First-principles data

Mg4O8SiTi (space group #216)
functional: PBE0
calculated band-gap energy: 7.30 eV

BaMn2O6Sr (space group #187), spin polarisation off
functional: GGA-PBEsol
calculated band-gap energy: 0.00 eV

CsI3Pb (space group #127)
functional: PBE0@PBE
calculated band-gap energy: 2.82 eV

HfO4Zr (space group #115), (001) in-plane biaxial strain of -3%, no out-of-plane cell relaxation
functional: GW (G₀W₀@PBE)
calculated band-gap energy: 5.93 eV

AlAs2In3Sb2 (space group #160)
functional: DFT-LDA
calculated band-gap energy: 0.00 eV

WVS2Te2 (space group P3m1), +1.5% biaxial strain in the (0001) plane
functional: r2SCAN+rVV10
calculated band-gap energy: 0.00 eV

SiSn (space group #119), P = 2 GPa
functional: r2SCAN meta-GGA
calculated band-gap energy: 0.00 eV

Br2PPbSc (space group #187)
functional: HSE06 hybrid DFT
calculated band-gap energy: 1.70 eV